Computed values

* BaY2NiO5 (P4/mbm, No. 127): r2SCAN meta-GGA elastic shear modulus 83 GPa, Young's modulus E 211 GPa
* MnBrCl (P2_1/c, No. 14): r²SCAN+rVV10 volumetric mass density 3.83 g/cm3, energy above the convex hull of competing phases 4 meV/atom, cohesive energy 3.53 eV atom⁻¹
* CoAl3O6 (Pc): r2SCAN meta-GGA cell volume per atom 8 Å³ per atom
* CuInSe2, doped with 10^20 cm⁻³ Mg, grown at 950 °C with anion share 0.95 and copper share 1: r²SCAN log₁₀(compensating charge density/cm⁻³) 19.55, supersaturation Δμ -0.325 eV
* Hf2Te (C2/m, No. 12): r²SCAN+rVV10 volumetric mass density 11.32 g/cm3, energy above the convex hull of competing phases 11 meV/atom, cohesive energy 5.87 eV atom⁻¹, DOS at the Fermi level 0.61 per eV per atom
* PbSnGe2S4 (Pm, No. 6): HSE06 hybrid DFT theoretical energy gap 1.4 eV
* Rb2Cd2O3 (P2_1/c, No. 14): r²SCAN+rVV10 ΔHf -1.3 eV atom⁻¹
* Ga2Te2Se (Imm2, No. 44), (130) face: r²SCAN+rVV10 semilocal EA 4.64 eV, ionization potential (semilocal DFT) 5.90 eV
* CsScS2 (R-3m, No. 166): r²SCAN+rVV10 total magnetic moment per atom 0.0 μB/atom
* (⅓ ML CCH + ⅓ ML CN + ⅓ ML H)/3C-SiC(111) (C face, strain = +0.8%): DFT (PBEsol) (remark: counted from the hydrogen-terminated face) Δ(surface stress) -0.749 N/m
* TbNiAl4 (Cmcm, No. 63): r2SCAN meta-GGA (remark: 4f moments left out) total magnetic moment per atom 0.0 μB/atom
* CsKMg2F6 (Fm-3m, No. 225), gap: HSE06, wavelength: 589, thickness: 500: r²SCAN with independent particles and HSE06's gap, where absorption reaches 1 per μm optical absorption edge taken at α = 1 μm⁻¹ 8.93 eV
* CuBr doped to 10^19.4 cm⁻³ with lithium, grown at 212 °C in 10^−3 bar of hydrogen with the anion chemical potential a fraction 1 of the way from the anion-poor to the anion-rich limit, and subsequently annealed at 200 °C: HSE (33% exact exchange) defect energies in mass action (remark: hydrogen from H2 or its compound with the anion, whichever gives it the lower chemical potential) log₁₀ of the valence-band hole concentration in cm⁻³ 18.99, log₁₀(compensating charge density/cm⁻³) 12.42, supersaturation Δμ -0.216 eV
* YSbO4 (I4_1/a, No. 88): HSE06 hybrid DFT theoretical direct gap Eg^dir 4.39 eV
* CdBrCl (Pnma, No. 62): r²SCAN+rVV10 cell volume per atom 26 Å³ per atom
* V3AlH (Pm-3m, No. 221), (100) face: r²SCAN+rVV10 surface energy 2.6 J/m²